- Ta9Nb2 in C2/m: DFT-r2SCAN smallest interatomic separation 2.828 angstrom
- PbCuF4 in C2/m: DFT-PBEsol smallest interatomic separation 1.891 angstrom